Simulation summary

monoclinic hafnium oxide, substitutional Nb on the Hf site complexed with substitutional Y on the Hf site, charge +1, spin 1/2, about C1 symmetry, nucleus: Nb with 7 O at 1.88 to 2.24 Å, part of the defect, 3.71 Å from the atom with the most spin by hybrid DFT (HSE06) (remark: not checked against measurements; the sign means little, as η is near 1) -> quadrupole coupling eQVzz/h of ⁹³Nb -67.6 MHz, field-gradient asymmetry η 0.99